A neutral vacancy on the Zn sublattice (site 1 of 2) in MgZn<sub>6</sub>O<sub>7</sub> (R3) (28 atoms per supercell) was studied in PBEsol (remark: doubtful: the moment doesn't fit the electron count, so bands are partly filled on this k-mesh), where its calculated widest band gap in the vicinity of the Fermi level equals 1.266 eV and its calculated gap between the highest occupied and lowest unoccupied levels equals 0.000 eV.

Within r2SCAN, BaAu<sub>2</sub>O<sub>2</sub> (I4<sub>1</sub>/amd) is found to have a calculated widest band gap in the vicinity of the Fermi level of 1.967 eV and a calculated gap between the highest occupied and lowest unoccupied levels of 1.967 eV.

A Li-for-Zn substitution in KZnSb (P-6m2) (1 out of 8) was studied in HLE16 (remark: doubtful), where its calculated widest band gap in the vicinity of the Fermi level equals 0.808 eV.

Within r2SCAN+rVV10, a neutral vacancy on the O sublattice (site 2 of 4) in MnVP<sub>2</sub>O<sub>8</sub>F<sub>2</sub> (P-1) (28 atoms per supercell) is found to have a calculated widest band gap in the vicinity of the Fermi level of 0.684 eV and a calculated gap between the highest occupied and lowest unoccupied levels of 0.684 eV.

Within HSE06, Nb substituting for Mo in TiVMo2O10 (P4) (1 in 4) (remark: doubtful) is found to have a calculated widest band gap in the vicinity of the Fermi level of 1.341 eV and a calculated gap between the highest occupied and lowest unoccupied levels of 1.341 eV.

Within DD-RSH-CAM, a neutral vacancy on the vanadium sublattice in HfV<sub>2</sub>WO<sub>10</sub> (P4) (28 atoms per supercell) is found to have a calculated widest band gap in the vicinity of the Fermi level of 2.575 eV, a calculated gap between the highest occupied and lowest unoccupied levels of 0.160 eV, a net μ<sub>spin</sub> per cell of 1 Bohr magnetons and a maximum local spin moment of 0.235 Bohr magnetons.

Neutral interstitial Cs in Cs<sub>2</sub>IrPdO<sub>6</sub> (P-3m1) (30 atoms per supercell) was studied in HSE12s (remark: not the ground state; doubtful), where its calculated widest band gap in the vicinity of the Fermi level equals 0.980 eV.

SnGeTe<sub>2</sub> (Fdd2) was studied in WC, where its calculated widest band gap in the vicinity of the Fermi level equals 0.346 eV and its calculated gap between the highest occupied and lowest unoccupied levels equals 0.346 eV.

Within HSE06, a S-for-O substitution in calcium scandate (CaSc<sub>2</sub>O<sub>4</sub>) (I4<sub>1</sub>/amd) (1 out of 16) is found to have a calculated widest band gap in the vicinity of the Fermi level of 4.580 eV and a calculated gap between the highest occupied and lowest unoccupied levels of 4.580 eV.

Within HSE12s, SnGeS<sub>2</sub>Se<sub>2</sub> (P3m1) is found to have a calculated widest band gap in the vicinity of the Fermi level of 0.710 eV and a calculated gap between the highest occupied and lowest unoccupied levels of 0.710 eV.

A neutral Sn vacancy in a sheet of PdSnSe4 (36-atom cell) was studied in HSE06, where its calculated widest band gap in the vicinity of the Fermi level equals 0.747 eV and its calculated gap between the highest occupied and lowest unoccupied levels equals 0.747 eV.

A neutral O vacancy in Li2BaTiO4 (I-42m) (32-atom cell) was studied in DD-r2SCANH, where its calculated widest band gap in the vicinity of the Fermi level equals 3.655 eV and its calculated gap between the highest occupied and lowest unoccupied levels equals 3.615 eV.